First-principles data

r2SCAN+rVV10 gives Cs2KIrCl6 [Fm-3m] a principal EFG component Vzz at the Cs site of 0.00 ×10²¹ V/m², a principal EFG component Vzz at the K site of 0.00 ×10²¹ V/m², a principal EFG component Vzz at the Ir site of 0.00 ×10²¹ V/m², a principal EFG component Vzz at the Cl site of 18.7 ×10²¹ V/m², an EFG asymmetry (Cl) of 0.00 and a magnitude of CQ(Cl) of 37.0 MHz.

r2SCAN+rVV10 gives C17H20O [Cc] a principal EFG component Vzz at the O site of 17.2 ×10²¹ V/m², an EFG asymmetry (O) of 0.85, a magnitude of CQ(O) of 10.7 MHz and an O NQR frequency ν_NQR (highest line) of 2.89 MHz.